Calculated properties

| Compound | Symmetry | Case | Method | Remark | Result |
|---|---|---|---|---|---|
| solid Fe(tmeda)(hfac)2 | - | molecular crystal, space group C2/c, 2 formula units per primitive cell | rev-vdW-DF2 | this method missed its lab check on differences between like compounds; melting and decomposition are ignored; this method overstates metal-organics' vapor pressures, on average over tenfold; a very soft mode may overstate the entropy and pressure; this functional's sublimation energies depend on the pseudopotentials | log10 of the vapor pressure in Pa at 25 °C -2.0; log10 of the vapor pressure in Pa at 50 °C -0.4; log10 of the vapor pressure in Pa at 100 °C 2.2; log10 of the vapor pressure in Pa at 150 °C 4.1; T_sub at a vapor pressure of 1 Torr 372 K |
| In-Ga-Zn oxide (amorphous, 1:2:1 metal atomic ratio) | - | O atom (bonded to 1 In and 2 Ga at 1.82 to 2.04 Å), defect-free, quenched sample 8 | r2SCAN with semicore states | such values missed their lab check; a learned potential made the glass; the sign means little, as η is near 1 | NQCC C_Q for ¹⁷O -3.62 MHz |
| In-Ga-Zn oxide (amorphous, 5:1:6 metal atomic ratio) | - | In atom (bonded to 6 O; 3.77 Å from the defect) at interstitial H (charge -1; as H on metal; nearest metals In at 1.8 Å, In at 1.9 Å, In at 2.8 Å, Ga at 3.1 Å and In at 3.5 Å) | HSE06 on r2SCAN geometries | such values missed their lab check, which had only other elements; a learned potential made the glass; usually not the lowest form at this charge; includes a lasting rearrangement of the glass | ¹¹⁵In quadrupole coupling C_Q (eQV_zz/h) -198 MHz |
| amorphous indium zinc oxide with an atomic In:Zn ratio of 2:1 | - | O atom (bonded to 2 In and 1 Zn; to 3 In and 1 Zn without the defect; 1.91 Å from the defect) at interstitial H (charge -1; as a hydroxyl; nearest metals Zn at 2.4 Å, In at 2.5 Å, Zn at 2.6 Å, In at 2.8 Å and In at 3.1 Å) | r²SCAN | not checked against measurements; a learned potential made the glass; metals trap two of the electrons, and in HSE06 such forms are almost never as stable as charge +1; includes a lasting rearrangement of the glass; without the cell's charged background, about 0.2 eV higher per unit of positive charge; with the core hole its sign may differ | O 1s BE shift (initial state only) vs. mean O BE of the defect-free film -0.41 eV; initial-state O 1s core-level binding energy shift relative to the same atom in the defect-free structure -0.56 eV |
| 3C-SiC | F-43m | B on C's site next to B on C's site, 3C polytype, charge -1, spin 1/2, about C2v symmetry, nucleus: Si with 4 C at 1.88 to 1.89 Å, 4.79 Å from the atom with the most spin, mean of 2 alike | HSE | - | atomic spin population (Voronoi partitioning) 0.007 electrons; s-projected spin magnetization within the atom's PAW sphere 0.001 electrons; PAW-sphere p spin population of the atom 0.004 electrons; Nd↑ − Nd↓ in the atom's PAW sphere 0.002 electrons |
| the first transition state in the aqueous cleavage of the B-O bond of B(OH)F-OSi(OH)3 (a cluster model of borosilicate glass) by OH⁻ with N(CH3)4⁺ | - | 3 further explicit waters, etchant at 1 mol/L, its parts already together, associative path; at this point: B-O forms and H transfer | B3LYP-D4/C-PCM | - | B-O bond distance (bond to the leaving group) 1.374 Å; magnitude of the imaginary frequency ν‡ 204 1/cm; r(B–O, forming) 2.085 Å; angle of the bond being formed to the leaving-group bond 98 ° |
| zinc-blende Si0.5Ge0.5 | - | V_Si–Sn_Ge, an ordered alloy, charge -1, spin 1/2, about Cs symmetry, nucleus: Si with 4 Ge at 2.40 to 2.46 Å, 4.54 Å from the atom with the most spin | HSE | sensitive to the k-mesh | atomic spin population (Voronoi partitioning) -0.009 electrons; s-projected spin magnetization within the atom's PAW sphere -0.001 electrons; PAW-sphere p spin population of the atom -0.002 electrons |
| In-Ga-Zn oxide (amorphous, 2:1:2 metal atomic ratio) | - | O atom (neighbours Ga at 1.83 Å (which has 4 O), Zn at 1.91 Å (4 O), Zn at 1.97 Å (4 O); 3.27 Å from the defect) at an O vacancy holding one H (charge +1; as H on metal; the missing O was bonded to 1 In, 1 Ga and 1 Zn; nearest metals Ga at 1.7 Å, In at 2.3 Å, Zn at 2.4 Å, In at 3.3 Å and Zn at 3.3 Å) | HSE06 on r2SCAN geometries | such values missed their lab check; a learned potential made the glass | NQCC C_Q for ¹⁷O -4.40 MHz; EFG tensor asymmetry 0.76 |
| rutile SnO2 | - | Ni_Sn center, charge -1, spin 3/2, about D2h symmetry, nucleus: O with 1 Ni at 2.03 Å and 2 Sn at 2.03 to 2.04 Å, 2.03 Å from the atom with the most spin, mean of 4 alike | r2SCAN on HSE06 geometries | the ground state is unsure | ¹⁷O NQCC 6.01 MHz; atomic spin population (Voronoi partitioning) 0.127 electrons |
| amorphous gallium zinc oxide with an atomic Ga:Zn ratio of 1:5 | - | Zn atom (bonded to 4 O; to 5 O without the defect; 2.26 Å from the defect) at interstitial H (charge -1; as a hydroxyl; nearest metals Zn at 2.3 Å, Zn at 2.3 Å, Zn at 2.4 Å, Zn at 2.6 Å and Zn at 2.9 Å) | r²SCAN | not checked against measurements; a learned potential made the glass; it may ionize in a larger cell; metals trap two of the electrons, and in HSE06 such forms are almost never as stable as charge +1; includes a lasting rearrangement of the glass; without the cell's charged background, about 0.2 eV higher per unit of positive charge; with the core hole its sign may differ | Zn 1s BE shift (initial state only) vs. mean Zn BE of the defect-free film -0.30 eV; initial-state Zn 1s core-level binding energy shift relative to the same atom in the defect-free structure 0.25 eV |
| dangling bond on an O atom bonded to two Al, near the interface between amorphous Al2O3 and 1L WSe2 | - | 1.3 Å into the amorphous Al2O3 from interface 1, total charge 0, reaction: O-H → bare O + H on a nearby anion | r2SCAN+rVV10 + harmonic transition-state theory | one path at one site in one model; may include a change elsewhere in the stack; only H's modes are counted; no tunnelling; not checked against measurements | hydrogen/deuterium rate ratio of the forward reaction at 125 °C 3.9; hydrogen/deuterium rate ratio of the forward reaction at 400 °C 2.5; reverse H/D kinetic isotope effect at 125 °C 4.0; reverse H/D kinetic isotope effect at 400 °C 2.5 |
| sapphire (Al2O3) | - | P_Al center, neutral | r2SCAN + T-matrix | not checked against measurements | frequency of the lowest phonon-scattering resonance, sharp or broad, determined from scattering phase shifts 6.3 THz |
| monoclinic HfO2 | P21/c | Y on Hf's site next to interstitial Li, charge -1, spin 1/2, about C1 symmetry, nucleus: Y with 7 O at 2.16 to 2.33 Å, part of the defect, 3.51 Å from the atom with the most spin | HSE | hardly checked against measurements for such a metal; this charge is never the stable one; the isotropic part lacks core polarization | ⁸⁹Y principal hyperfine coupling constant (smallest in magnitude) -0.05 MHz; ⁸⁹Y HFC principal value (middle in magnitude) 0.18 MHz; ⁸⁹Y HFC principal value (largest in magnitude) 0.22 MHz |
| polar orthorhombic (Pca21) Hf0.5Zr0.5O2 with Ga on 3.12% of the cation sites and F on 1.56% of the anion sites | - | stress-free, one quasi-random Zr16Hf15GaO63F cell | HSE | - | one third of the trace of the static dielectric tensor at fixed strain 22.7; static dielectric constant along the long a axis at fixed strain 19.7; clamped static relative permittivity along b 24.4; κ along the polar axis c (static, fixed strain) 24.1 |
| Mo–O bond cleavage in MoO2(OH)-OMoO2OH (a cluster model of MoO3) by HF2⁻ in aqueous solution | - | no further explicit waters, etchant at 1 mol/L, a path on which the metal first binds the new group | r2SCAN-D4/SMD//B3LYP-D4 | this method missed its lab check; the change with temperature is unreliable; another path, with a much lower barrier, may be taken instead; the metal has fewer neighbors than in many solids, so may react far more easily than its film; the metal may hold too few waters; with so few waters the barrier may be far off; ωB97M-V's barriers on metals are below measured ones; forms with a further bridge, which can be much lower, were left out | base-10 logarithm of the per-bond Eyring rate in s⁻¹ at 80 °C and an etchant concentration of 1 mol L⁻¹ 11.0 |
| amorphous gallium zinc oxide with an atomic Ga:Zn ratio of 5:1 | - | O atom (bonded to 3 Ga; 2.81 Å from the defect) at interstitial H (charge -1; as a hydroxyl; nearest metals Ga at 2.3 Å, Ga at 2.6 Å, Ga at 2.7 Å, Zn at 3.0 Å and Ga at 3.2 Å) | HSE06 on r2SCAN geometries | such values missed their lab check; a learned potential made the glass; metals trap two of the electrons; includes a lasting rearrangement of the glass | NQCC C_Q for ¹⁷O 6.19 MHz |
| Mo | Im-3m | fluorine atoms randomly occupying molybdenum lattice sites, 3.0 per 100 lattice sites | GGA-PBEsol | many defects may have changed form on relaxing | root-mean-square displacement of atoms from their ideal lattice positions 0.18 Å; largest principal strain against the perfect crystal at equal volume, in any cell, uncertain by up to 2 points 0.1 % |
| ZrC | Fm-3m | W migration by the vacancy mechanism, on Zr's site, paired with a vacancy of Zr | r²SCAN | - | Bader charge on W in the most stable configuration 1.57 e; W magnetic moment in the lowest-energy configuration 0 μ_B; relaxation volume in the lowest-energy state -3.4 Å3; minimum W-C distance in the ground state 2.00 Å |
| Ru | P6_3/mmc, No. 194 | chlorine-fluorine complex with each atom occupying its own ruthenium vacancy in an off-centre position, 96-site supercell, 4.37 Å apart, on lattice sites 4.27 Å apart, sharing no host neighbours, Cl beside 3 Ru, F beside 3 Ru | RPBE on rescaled r2SCAN geometries | the same calculation in r2SCAN missed its lab check on indium's pairs in Cu and Ag; may include binding to the vacancies beside the guests | binding energy (positive for attraction) 0.027 eV |
| •Ga≡N3 defect near the interface of SiO2 on polar-face Al0.25Ga0.75N | - | 0.6 Å into the Al0.25Ga0.75N from interface 1, the metal face, (0001), of Al0.25Ga0.75N against SiO2, total charge 0, reaction: among the atoms of Ga• + H2S, a step that breaks Ga-O and S-H and forms Al-S, Ga-O and O-H | r²SCAN | one path at one site in one model; not checked against measurements | IS energy referenced to the separated reactants, neutral dangling bond and gas-phase H2S -0.35 eV; energy change from the isolated neutral dangling bond and gaseous H2S to the final state -0.50 eV |
| Sr/Zr co-substituted wurtzite GaN with cation-site fractions of 25% Sr and 25% Zr | - | stress-free, one quasi-random Ga24Sr12Zr12N48 cell, uniform polarization reversal through the layered hexagonal structure | r2SCAN+rVV10 | - | average volume per cation in the transition-state structure 28.37 Å3; ratio of lattice constants c/a at the transition state 1.274; calculated bandgap energy (at the transition state) 1.49 eV |
| CoSi | P213 | boron atoms randomly occupying silicon lattice sites, 12.0 per 100 lattice sites, or 24% of the Si sites, begun with parallel moments | GGA-PBEsol | - | minimum interatomic distance r_min for B-B pairs 1.78 Å; minimum B–Si nearest-neighbor distance 2.40 Å; minimum B–Co nearest-neighbor distance 1.98 Å; minimum interatomic distance r_min for Si-Si pairs 2.56 Å; minimum Si–Co nearest-neighbor distance 2.19 Å; minimum interatomic distance r_min for Co-Co pairs 2.38 Å |
| α-Ga2O3 | R-3c | K_Ga center | r²SCAN | this charge state isn't settled | nearest-neighbor K-O distance (charge state -2) 2.23 Å; displacement of K from the lattice site in charge state -2 0.39 Å |
| ordered In0.5Ga0.5As | - | primary Ga recoil, CuAu-ordered zinc blende structure, bonded to 4 As, 144-atom cell at 0 K, kicked along [-0.41 -1 -0.02], 41° from pointing at a bonded neighbour, on a line that passes 1.3 Å from the As atom 4.7 Å ahead, one trajectory after a recoil of 24.8 eV | r2SCAN molecular dynamics | - | minimum Ga–In distance reached in the cell 2.31 Å; minimum In–In distance reached in the cell 2.88 Å |